Simulation summary

* Cu3VS4 in I-42m, tetragonal: DFT-r2SCAN formation energy -0.64 eV atom⁻¹
* IrRh2Fe3Pd2 in Fmmm, orthorhombic: MACE-MPA-0 (machine-learned potential) formation energy 0.00 eV atom⁻¹
* Pb4GeTe5 in R-3m, rhombohedral: r2SCAN+rVV10 (remark: doubtful: it includes the strain energy of another functional's geometry) formation energy -0.38 eV atom⁻¹
* C2H9N5O7 in P-1: SevenNet-0 (machine-learned potential) (remark: doubtful: it includes the strain energy of another functional's geometry) formation energy -0.33 eV atom⁻¹